Simulation summary

1. LuWO4 (P2/c), +1.6% biaxial strain in the (010) plane: r²SCAN D(E) averaged from about 0.4 eV below to about 0.4 eV above EF 0.418 states/eV per atom, strain energy per atom 5.449 meV/atom, average of the two in-plane principal stresses (tension taken as positive) 4.573 GPa
2. NaCl-type ScSe: GW (G0W0 from PBEsol) D(E) averaged from about 0.2 eV below to about 0.2 eV above EF 0.565 states/eV per atom, avg. Fermi velocity vF 7.203 10⁵ m/s
3. Ba2ZnCd (Fm-3m): r²SCAN crystal density 5.202 g/cm³, ⟨dNN⟩ 3.606 Å, a 8.329 Å, ⟨dNN⟩ (Cd site, 8-fold coordination) 3.606 Å
4. anticotunnite Li₂O: PBE0 computed smallest direct gap 8.229 eV
5. K3SeO4H (P-43m): PBEsol minimum optical phonon frequency ω_min at the Γ point (imaginary modes negative) 70.48 cm^-1, average high-frequency dielectric constant 2.594, directionally averaged long-wavelength refractive index 1.611, extraordinary minus ordinary refractive index 0.000
6. BaCa2PSb (P4mm): PBEsol average high-frequency dielectric constant 7.328, directionally averaged long-wavelength refractive index 2.707
7. Ta-Ni-Pt compound Ta₆NiPt (Pm3̄, cubic): M06-SX computed bandgap energy 0.00 eV
8. CoCs₂FS₂ (P3̄m1, trigonal), +2.25% strain applied along the [0001] axis: SOGGA11 cell volume per atom 25.4 A^3/atom
9. CaGaN (P4/mmm): r²SCAN resistivity–mean free path product in the basal plane 17.35 10⁻¹⁶ Ω m², ρλ along the c-axis 12.67 10⁻¹⁶ Ω m²
10. Sc4CS3 (Cmmm): PBEsol room-temperature resistivity 22.9 μΩ cm
11. ScRhNiHg (F-43m): r²SCAN minimum optical phonon frequency ω_min at the Γ point (imaginary modes negative) 135.4 cm^-1
12. chalcopyrite ZnSnP2 (I-42d): r²SCAN (remark: without LO-TO splitting) ω_max(Γ) 356 cm^-1
13. hafnium carbide Hf₃C₂ (R3m, rhombohedral): PBEsol formation energy -0.81 eV per atom
14. indium niobium oxide In₃NbO₄ (Imm2, orthorhombic): LDA cell volume per atom 17.4 A^3/atom
15. Cu-Ir compound CuIr₂ (P3̄m1, trigonal): vdW-DF3-opt1 D(E) averaged from about 0.2 eV below to about 0.2 eV above EF 0.748 states/eV per atom, avg. Fermi velocity vF 5.568 10⁵ m/s
16. La-Y-Pd-Cu compound LaYPdCu (Amm2, orthorhombic): r2SCAN+SOC D(E) averaged from about 0.2 eV below to about 0.2 eV above EF 0.743 states/eV per atom, avg. Fermi velocity vF 3.932 10⁵ m/s
17. InGa3N3Sb (Pm): LDA (remark: doubtful: it includes the strain energy of another functional's geometry) formation energy -0.13 eV per atom
18. strontium platinum tin silicide SrPtSn₂Si (I4mm, tetragonal): PET-OMat-S (machine-learned potential) cell volume per atom 23.9 A^3/atom
19. AlAs₄Ga₅P₂ (R3, rhombohedral), +3.6% strain applied along the [11̄00] axis: LDA strain energy per atom 10.06 meV/atom, longitudinal stress in uniaxial tension (+) or compression (−) 4.075 GPa
20. BrClLuO₂Sc (Pmm2, orthorhombic): rVV10 formation energy -3.09 eV per atom
21. gahnite (Al₂O₄Zn): PBEsol computed smallest direct gap 3.967 eV
22. scandium indium yttrium nitride Sc₂InYN₄ (R3m, rhombohedral): optB88-vdW reciprocal of the direction-averaged inverse hole effective mass 0.420 m_0
23. Br₃ClCs₂InK (Pm, monoclinic): PBEsol electron band mass 0.56 m_0
24. Y-Os compound YOs (P6₃/mmc, hexagonal): r²SCAN cell volume per atom 23.5 A^3/atom
25. SSn₃Te₂ (C2/m, monoclinic), keeping the Ge₃STe₂ lattice: HSE06 computed bandgap energy 0.00 eV
26. sodium silver sulfide NaAgS (P4/nmm, tetragonal): PBEsol elastic stiffness coefficient c33 79.98 GPa, elastic stiffness coefficient c44 20.67 GPa, Voigt-Reuss-Hill Poisson ratio ν_VRH 0.298, polycrystalline P-wave velocity 4.078 km/s, transverse acoustic velocity vT in polycrystalline form 2.187 km/s, Debye temperature ΘD from the average sound velocity 271.6 K
27. radium gold indium oxide Ra₂AuInO₄ (P4/mmm, tetragonal): B3PW91 (remark: doubtful: the step to a band edge, which was taken from another method's bands, may not hold here) computed bandgap energy 3.05 eV
28. SSe₂Te₂Zn₅ (R3m, rhombohedral): r²SCAN (remark: without LO-TO splitting) ω_max(Γ) 314 cm^-1
29. titanium hafnium tantalum selenide TiHfTaSe₆ (P3m1, trigonal): vdW-DF3-opt2 computed bandgap energy 0.00 eV
30. SrLa2TiO6 (R-3): r²SCAN minimum optical phonon frequency ω_min at the Γ point (imaginary modes negative) 99.84 cm^-1, average lattice thermal conductivity at 300 K 2.125 W/m-K, lattice contribution to the thermal conductivity normal to the c axis at 300 K 2.145 W/m-K, c-axis phonon thermal conductivity κph at T = 300 K 2.086 W/m-K, isotopically pure lattice thermal conductivity κ_pure at 300 K, averaged over x, y and z 2.126 W/m-K
31. hafnium cobalt copper silicide HfCoCuSi₂ (I4̄m2, tetragonal): PBEsol elastic stiffness coefficient c33 283.9 GPa, elastic stiffness coefficient c44 90.60 GPa, Voigt-Reuss-Hill Poisson ratio ν_VRH 0.314, polycrystalline P-wave velocity 5.688 km/s, transverse acoustic velocity vT in polycrystalline form 2.963 km/s, Debye temperature ΘD from the average sound velocity 415.5 K
32. Ag-Sc-Zr compound AgScZr₂ (Pmm2, orthorhombic): HSE06 computed bandgap energy 0.00 eV